Simulation summary

| compound | symmetry | system | functional | remark | result | measured |
|---|---|---|---|---|---|---|
| Ta4Co3Ni | Amm2 | - | PBEsol | - | DOS within ~0.2 eV of EF 0.887 states/eV per atom | - |
| tetragonal MnAlSi | P4/nmm, #129 | - | r2SCAN | - | DOS within ~0.2 eV of EF 0.366 states/eV per atom; electron spin polarization in an energy window around EF -16.72 %; largest on-site spin moment 1.921 Bohr magnetons | - |
| Ag5Al4 | Immm | +2.4% biaxial strain in the (010) plane | LAK | - | DOS within ~0.2 eV of EF 0.335 states/eV per atom | - |
| orthorhombic LaAuSbBi | Pmm2, #25 | - | PBEsol | doubtful | DOS within ~0.2 eV of EF 0.356 states/eV per atom | - |
| monoclinic WPt₂Se₃Te₃ | Cm, #8 | pressure: 4 GPa | r²SCAN+rVV10 | - | DOS within ~0.2 eV of EF 0.588 states/eV per atom | - |
| Fe3Ni2 | P4/mmm | +1.6% uniaxial strain along [100] | HSE06 | doubtful: the cells may be in different spin or electronic states, so their differences needn't come from the stated change | DOS within ~0.2 eV of EF 0.422 states/eV per atom; electron spin polarization in an energy window around EF -56.76 %; largest on-site spin moment 3.260 Bohr magnetons | unstrained Fe0.6Ni0.4 (alloy, Fm-3m): ordered moment = 2.44 μB (polycrystal, for Fe, 298 K, disordered, neutron scattering) |
| hexagonal VO | P-62m, #189 | - | r²SCAN+SOC | doubtful: the run may have ended in a false, metastable or unconverged electronic or spin state | DOS within ~0.2 eV of EF 0.759 states/eV per atom; largest on-site spin moment 1.220 Bohr magnetons | - |
| tetragonal Co₃NiCu₂ | P4mm, #99 | +1% equibiaxial strain in (001), other strain components zero | r2SCAN | - | DOS within ~0.2 eV of EF 0.650 states/eV per atom; electron spin polarization in an energy window around EF -58.44 %; largest on-site spin moment 1.953 Bohr magnetons; ΔE vs. the undeformed cell 2.691 meV atom⁻¹; mean biaxial stress (tension positive) 4.028 GPa | - |
| tetragonal Co₈Cu | I4/mmm, #139 | - | PBEsol | - | DOS within ~0.2 eV of EF 1.031 states/eV per atom; electron spin polarization in an energy window around EF -68.98 %; arithmetic mean of the Voigt and Reuss shear moduli 106.5 GPa; Young's modulus E in the Hill approximation 277.1 GPa; elastic stiffness c11 412.8 GPa; elastic stiffness c12 95.54 GPa | - |
| tetragonal CaPtGa₆ | P4/mmm, #123 | biaxially strained by +1% in the (001) plane | r2SCAN | - | DOS within ~0.2 eV of EF 0.255 states/eV per atom | - |
| tetragonal PbZnTe₂ | P4/mmm, #123 | - | N12-SX | - | DOS within ~0.2 eV of EF 0.215 states/eV per atom; ⟨vF⟩ 7.117 10⁵ m/s | - |
| GeTe3 | P4/mmm | - | r²SCAN+SOC | doubtful | DOS within ~0.2 eV of EF 0.396 states/eV per atom | - |
| orthorhombic Ru₃In₂B₂ | Cmmm, #65 | - | HSE06 | - | DOS within ~0.2 eV of EF 0.377 states/eV per atom | - |
| monoclinic Mo₂As₃ | C2/m, #12 | biaxially strained by -1.6% in the (001) plane | r2SCAN | - | DOS within ~0.2 eV of EF 0.368 states/eV per atom; ΔE vs. the undeformed cell 7.225 meV atom⁻¹; mean biaxial stress (tension positive) -4.362 GPa | - |
| rhombohedral Cr₃W₃Ge₂ | R32, #155 | using the V₃Cr₃Ge₂ cell parameters | PBEsol | - | DOS within ~0.2 eV of EF 0.549 states/eV per atom | - |
| orthorhombic Cr₃Mn | Cmcm, #63 | - | PBEsol | - | DOS within ~0.2 eV of EF 1.181 states/eV per atom | - |